Simulation summary

diamond cubic Si (#227), gold on a lattice site complexed with a fluorine interstitial, charge 0, spin 1, about Cs symmetry, nucleus: Si with 4 Si at 2.36 Å, 3.71 Å from the atom with the most spin, mean of 4 alike by HSE (remark: the ground state is unsure; the isotropic part lacks core polarization) => principal ²⁹Si hyperfine value (smallest in size) -7.25 MHz, principal ²⁹Si hyperfine value (middle in size) -7.54 MHz, principal ²⁹Si hyperfine value (largest in size) -11.7 MHz